non-crystalline In2O3, O atom (bonded to 3 In; 2.81 Å from the defect) at two interstitial H from a split H2 (charge 0; as one H on metal and a hydroxyl; the metals nearest to either H are In at 1.9 Å, In at 2.1 Å, In at 2.6 Å, In at 2.6 Å and In at 3.1 Å) by HSE06 on r2SCAN geometries (remark: such values missed their lab check; a learned potential made the glass; includes a lasting rearrangement of the glass) -> ¹⁷O quadrupole coupling C_Q (eQV_zz/h) 2.90 MHz
bare rutile TiO2(110), ordered monolayer of the carboxylic acid C12H24O2 (R-COOH → RCOO* + H*, R = undecyl, H* on a surface anion) by optB88-vdW on rev-vdW-DF2 geometries (remark: this kind of calculation missed its lab check; sensitive to the slab's thickness; at one density or more, not every molecule is bonded to the surface; at one density or more, protons moved, so the layer isn't quite the equation's product) -> SAM packing density with the lowest energy per adsorbate (2.61 vs 3.49 vs 5.23) 2.61 molecules/nm²
reaction Ni(CH2CHCH2)(Cp)* → Ni(CH2CHCH2)* + (Cp)* on Si-terminated NiSi2(111) precovered with 7.8 Cl per nm², supercell area of 1.15 nm² by harmonic transition-state theory on optB88-vdW//rev-vdW-DF2 (remark: the same calculation in rev-vdW-DF2 missed its lab check on clean surfaces' barriers; the surface itself rearranges; the layer rearranges into a higher form than its reference, and a lower one may exist; DFT didn't follow the whole path; may be too fast, as any rise to the separated fragments isn't counted) -> log₁₀ of the forward rate constant kf (s⁻¹) at 200 °C -15.6, log₁₀ of the forward rate constant kf (s⁻¹) at 300 °C -10.8, log₁₀ of the forward rate constant kf (s⁻¹) at 400 °C -7.4, base-10 logarithm of the reaction probability per incident gas molecule at 300 °C, if not blocked by the layer -20.8
C dangling bond (backed by three C, a C on a Si site of the top layer) with added CH3 near the interface of SiO2 on the polar faces of 4H-SiC (model 4), 1.1 Å deep in 4H-SiC, interface 1, Si-face (0001) 4H-SiC/SiO2 by r²SCAN (remark: one site in one model; its depth differs with its charge; this method missed its lab check) -> C–H separation at charge state 0 1.078 Å, harmonic C-H stretching-mode wavenumber (q = 0) 3228 cm^-1, anharmonic C–H stretching frequency, charge state 0 3122 cm^-1, C-D stretch frequency in the harmonic approximation, charge state 0 2370 cm^-1, anharmonic ν(C-D), q = 0 2312 cm^-1
germanium (100)-(2×1) with a single bromine on each dimer atom, etch step (*Ge)2(*GeBr)GeBr + F(g) → (*Ge)2GeBrF + *GeBr• (F• breaking the Ge-Ge dimer bond), 1.28 nm² supercell by HSE06-D3(BJ)//r2SCAN+rVV10 (remark: this method missed its lab check on barriers; a barrierless path may exist; any barrier to the etchant's arrival is left out; its electronic state is in doubt; semilocal DFT tends to lower or remove radicals' barriers; the saddle covers only a later part of the step; the saddle covers only part of the step) -> transition-state energy relative to the final state, ETS − EFS 0.26 eV
4H-SiC, Sc(Si)–O(i), 4H polytype, charge 0, spin 1/2, on the quasi-cubic site of Si, about Cs symmetry, nucleus: Si with 1 O at 1.66 Å and 3 C at 1.84 to 1.86 Å, 2.66 Å from the atom with the most spin by HSE06 -> Voronoi spin population of the atom 0.013 electrons, l = 0 projected spin population in the atom's PAW sphere 0.004 electrons, local p-channel spin population (PAW-sphere projection) 0.011 electrons, Nd↑ − Nd↓ in the atom's PAW sphere 0.003 electrons
amorphous In-Ga-Zn oxide (In:Ga:Zn = 3:2:1), O atom (bonded to 2 In and 1 Ga; 3.78 Å from the defect) at interstitial H (charge -1; as H on metal; nearest metals Ga at 1.7 Å, In at 2.1 Å, In at 2.1 Å, In at 2.9 Å and Ga at 3.2 Å) by LAK on r2SCAN geometries (remark: such values missed their lab check; a learned potential made the glass; usually not the lowest form at this charge) -> ¹⁷O quadrupole coupling C_Q (eQV_zz/h) 1.68 MHz
β-Si3N4(0001) with 6.0 OH and 6.0 NH per nm², etch step (*N)2(*NH)SiF + HF(g) + NH3(g) → (*N)(*NH)SiF2 + *NH + NH3(g) (HF breaking the Si-N back bond (to *N), with NH3 as the proton's relay), 1.50 nm² cell by transition-state theory on HSE06-D3(BJ)//r2SCAN+rVV10 (remark: r2SCAN+rVV10 missed its lab check on barriers; a proton is already shared or passed in the adsorbed state; the products lie above the transition state; the surface is metastable, as it has a lower form) -> log10 of the rate constant in s⁻¹ for reaction from the adsorbed state at 250 °C 1.7, log10 of the rate constant in s⁻¹ for reaction from the adsorbed state at 600 °C 6.4
SiCH3 adsorbed on the mixed cobalt/silicon-terminated (100) face of CoSi already covered with 6.8 nitrogen atoms per square nanometer, supercell area of 1.17 nm² by rev-vdW-DF2 (remark: this method missed its lab check on clean surfaces; the surface itself rearranges; the layer rearranges into a lower form than its reference; may include a further rebuilding of the surface) -> formation energy referenced to gas-phase CH4, SiH4 and H2 -0.47 eV, E_ads − E_ads(clean surface), positive if weaker -0.13 eV
I41/amd TiO2 (anatase) as a freestanding (101) slab 6 cation layers thick, 2×1 cell, bare, 2 Sc and 1 V_O per 39 Å² cell with Sc substituted for Ti, dopants in the outermost cation layer by LDA on r2SCAN+rVV10 geometries (remark: not checked against measurements) -> solution energy (taking up bixbyite Sc2O3 and giving off rutile TiO2) 0.823 eV per Sc, vacuum-level step change ΔΔE_vac (doped minus undoped, dopant side minus opposite side) -0.63 eV
Ta(110) with 0.8 F per nm² on its terrace, etch step *TaOF + *F → TaOF2(g) (the Ta is an adatom, and takes F from the terrace), 1.23 nm² cell by transition-state theory on rev-vdW-DF2//r2SCAN+rVV10 (remark: not checked against measurements; a higher saddle may lie on the way; its electronic state is in doubt; the products lie above the transition state) -> log10 of the rate constant for crossing the barrier (in s⁻¹) at 25 °C 1.5, log10 of the rate constant for crossing the barrier (in s⁻¹) at 250 °C 6.4, log10 of the rate constant for crossing the barrier (in s⁻¹) at 600 °C 8.9
polar orthorhombic (Pca21) ZrO2 with Ga on 6.25% of the cation sites and compensating vacancies on 1.56% of the O sites, (001) thin film, in-plane biaxial strain +1%, one Zr30Ga2O63 quasirandom supercell, homogeneous ferroelectric switching along the polar/spacer layer-exchange path by r2SCAN+rVV10 -> saddle-point volume per cation site 34.32 Å³, computed energy gap (at the transition state) 4.04 eV
monoclinic HfO2 [P21/c], La on Hf's site next to interstitial Cu, charge -1, spin 1/2, about C1 symmetry, nucleus: Cu with 3 O at 1.94 to 2.23 Å and 4 Hf at 2.59 to 2.77 Å, part of the defect and with the most spin by PBEsol on HSE06 geometries (remark: not checked against measurements; this charge is never the stable one) -> ⁶³Cu quadrupole coupling constant CQ -40.3 MHz
SiH4/RhSi(011) (MnP-type, b < a < c setting, Si-terminated) with 10.1 F/nm² preadsorbed, supercell area of 1.58 nm² by RPBE//rev-vdW-DF2 (remark: the same calculation in rev-vdW-DF2 missed its lab check on clean surfaces; the surface itself rearranges; the layer rearranges into a lower form than its reference; an adsorbed state may be short-lived; it may split as it lands; may include a further rebuilding of the surface; it binds differently on the clean surface) -> E_ads − E_ads(clean surface), positive if weaker 0.01 eV
hexagonal wurtzite-phase CdS, space group P6₃mc (No. 186), with Ga on 6.25% of the Cd sites (1.2×10^21 cm^-3), periodic doping, neutral charge state, lattice vectors held at pristine r2SCAN+rVV10 values, SOC off by HSE06 on r2SCAN geometries (remark: not checked against measurements) -> change in VBM energy due to doping, with the host atom cores as reference -0.063 eV, retained spectral weight at the valence band maximum (VBM) 88 %, Ga character at the top of the valence band 0.1 %, EC(doped) − EC(undoped) with the host cores aligned -0.405 eV, spectral weight retained by the conduction band edge 83 %, CBM weight on Ga 13 %
cuprite (Cu2O), Cl(O)–V(Cu), most stable configuration of each charge state by r²SCAN (remark: not checked against measurements) -> ΔV_rel (q = -1, EF = EV) -7.2 Å³, trace of the relaxation volume tensor for q = -1, EF at the CBM -10.1 Å³